{"formula": "Bi2TlCa(210) surface", "sg": "P4/mmm", "xc": "r2SCAN+rVV10", "surface energy [J/m2]": 0.55}
{"formula": "chalcopyrite cadmium tin diarsenide(110) surface", "xc": "r2SCAN+rVV10", "surface energy [J/m2]": 0.68}
{"formula": "Ti4Nb3Mo2", "sg": "P-1", "case": "(22-1) surface", "xc": "DFT-r2SCAN", "surface energy [J/m2]": 2.22}
{"formula": "Ti2ZrO6(10-12) surface", "sg": "P-31m", "xc": "DFT-r2SCAN", "surface energy [J/m2]": 1.04}
{"formula": "SnZr3O8(-111) surface", "sg": "P1", "xc": "DFT-r2SCAN", "surface energy [J/m2]": 1.29}
{"formula": "ScTi2N2", "sg": "R-3m", "case": "(01-15) surface", "xc": "r2SCAN+rVV10", "surface energy [J/m2]": 1.88}
{"formula": "AgBi4Cu3W8O32", "sg": "P-1", "case": "(001) surface", "xc": "DFT-r2SCAN", "surface energy [J/m2]": 0.56}
{"formula": "Ni3Nb3C(100) surface", "sg": "Fd-3m", "xc": "DFT-r2SCAN", "surface energy [J/m2]": 2.67}